Calculated properties

r2SCAN meta-GGA predicts that tetragonal La$_{2}$CoZnC (P4/mmm) has a 5d orbital population per La atom (occupied states) of 2.4, a lanthanum 5d band centre (filled states only, Fermi level at zero) of -2.02 eV, a 4f orbital population per La atom (occupied states) of 0.2, a lanthanum 4f band centre (filled states only, Fermi level at zero) of -1.59 eV, a 3d orbital population per Co atom (occupied states) of 7.6 and a cobalt 3d band centre (filled states only, Fermi level at zero) of -2.43 eV.
r2SCAN+rVV10 predicts that C4H14Br4N2Pd (P21/c) has a d$_{NN}$(N–H) of 1.03 Å, a d$_{NN}$(H–C) of 1.09 Å, a d$_{NN}$(H–Br) of 2.35 Å and a d$_{NN}$(Pd–Br) of 2.48 Å.
r2SCAN meta-GGA predicts that cubic Pd$_{7}$Pt (Fm$\bar{3}$m) has a DOS at E$_{F}$ of 1.51 per eV per atom.
r2SCAN meta-GGA predicts that Cr2MnFeAl2 (P4mm) has a 3p orbital population per Al atom (occupied states) of 2.5 and an aluminum 3p band centre (filled states only, Fermi level at zero) of -3.62 eV.
r2SCAN+rVV10 predicts that tetragonal CdAu$_{2}$Br$_{4}$ (I$\bar{4}$2m) has an energy offset between the first and second valence bands of 0.00 eV.
r2SCAN+rVV10 predicts that orthorhombic Ba$_{2}$SiS (Cmcm) has a volume per atom of 32.5 A^3/atom.
r2SCAN meta-GGA predicts that hexagonal CePtCd (P$\bar{6}$2m) has a spontaneous magnetization of 0.19 T and a spin polarization at E$_{F}$ of 32 %.
r2SCAN meta-GGA gives monoclinic NaZnUN$_{3}$ (P2$_{1}$/m) an energy offset between the first and second valence bands of 0.49 eV.